| Crystal | Space group | Case | Method | Remark | Result |
|---|---|---|---|---|---|
| *CH3C(CH2)OH → *CH3C(CH)OH + *H on RuAl(100) (Al-terminated) | - | - | optB88-vdW//rev-vdW-DF2 | not checked against measurements | reaction energy with each species adsorbed separately 0.33 eV |
| the gas-phase reaction HfCpCl3 + cyclo[CH2SiH2CH2SiH2] → Hf(CH2SiH2CH2SiH2Cl)CpCl2 | - | second reactant: a molecular model of a carbosilane ring of two Si; surface modeled: a low-k organosilicate | transition-state theory with Eckart tunneling on ωB97M-V//ωB97X-D3(BJ) | not checked against measurements; another of the model's groups binds in the highest saddle, which may lie too low | log₁₀ reaction probability per collision (100 °C, high-pressure limit) -24.1; log₁₀ reaction probability per collision (200 °C, high-pressure limit) -20.4; log₁₀ reaction probability per collision (300 °C, high-pressure limit) -18.1; log₁₀ reaction probability per collision (400 °C, high-pressure limit) -16.4 |
| transition state of the gas-phase protolysis Ru(EtCp)(dmpd) + CH3OH → Ru(CH3O)(dmpd) + EtCpH | - | singlet path; EtCpH: 1-ethylcyclopentadiene, dmpd: 2,4-dimethylpentadienyl | ωB97X-D3(BJ) | - | r_H–C (forming bond) 1.31 Å; Mayer bond order between the bond-forming H and C atoms 0.57 |
| two-atom system of uncharged H and K in free space | - | lowest-energy state found, separate α and β spatial orbitals | scalar-relativistic Hartree-Fock | unlike r2SCAN's | number of unpaired electrons (n_α − n_β) at r = 0.2 Å 0.00; number of unpaired electrons (n_α − n_β) at r = 0.9 Å 2 |
| Si4O5N2 on Si(001) | - | Si dangling bond (backed by three Si, a model of the Pb1 centre) near the interface, 1.0 Å into the Si from interface 2, total charge 0, reaction: Si-H + HF → Si-F + H2 | r2SCAN+rVV10 | one path at one site in one model; not checked against measurements | ΔE_IS relative to a lone neutral passivated DB and HF gas 0.10 eV; energy at the top of the reaction barrier, taking the isolated uncharged passivated site plus HF in vacuum as zero 1.43 eV; final-state energy minus the summed energies of the separate neutral passivated site and gas-phase HF molecule -0.39 eV; ΔE_rxn (separated reactants → separated products) -0.86 eV |
| LiAl | No. 227 | random distribution of Li on the Al sublattice, Al-site fraction 12%, overall site fraction 6.2/100 | r2SCAN on PBEsol geometries | - | density of states at the Fermi level 0.17 states/(eV atom) |
| MgZn2-type LuOs2 | - | - | RPBE | not checked against measurements | specific Sharvin conductance, (0001) plane 0.924 ×10¹⁵ S/m²; specific Sharvin conductance, (10-10) plane 0.495 ×10¹⁵ S/m²; specific Sharvin conductance, (11-20) plane 0.506 ×10¹⁵ S/m²; specific Sharvin conductance, (10-11) plane 0.672 ×10¹⁵ S/m²; direction-averaged specific Sharvin conductance 0.698 ×10¹⁵ S/m² |
| Heusler YPd2In | - | structure optimized with r2SCAN | DFT (r2SCAN) | the lattice has imaginary phonons at 295 K in one or more functionals | ρ₀λ figure of merit in the constant-mean-free-path approximation 10.5 ×10⁻¹⁶ Ω m² |
| alpha-Al2O3 | R-3c | Sb on Al's site, charge -1, spin 1/2, about C3 symmetry, nucleus: Al with 6 O at 1.88 to 2.00 Å, 3.17 Å from the atom with the most spin | DD-PBE0 on HSE06 geometries | the isotropic part lacks core polarization | a_iso(²⁷Al) -5.61 MHz; ²⁷Al anisotropic hyperfine constant b (A∥ = a + 2b) 1.77 MHz |
| *HN(CH3)2 → *N(CH3)2 + *H on NbSi2(10-12) (Si-terminated) | - | - | r2SCAN+rVV10//rev-vdW-DF2 | not checked against measurements | reaction energy with each species adsorbed separately -0.70 eV |
| otherwise H-terminated Ge(001)-(2×1) | - | reaction Si3H8(g) → SiH(SiH3)2* + H* (dissociative adsorption) at the two atoms of one dimer (bare Ge and bare Ge), 2.56 nm² surface cell | HSE06-D3(BJ)//r2SCAN+rVV10 | r2SCAN+rVV10 missed its lab check on barriers | transition-state energy relative to the adsorbed state 0.63 eV; apparent activation energy (TS relative to the separated reactants) -0.22 eV; reverse barrier 2.01 eV; overall energy barrier (largest rise from any state to a later one) 0.63 eV |
| the gas-phase ion-pair formation e⁻ + PH2(tBu) → PH(tBu)⁺ (rearranged) + H⁻ + e⁻ | - | - | r2SCAN-D4//ωB97X-D3(BJ) | not checked against measurements | thermochemical onset at 0 K 9.24 eV |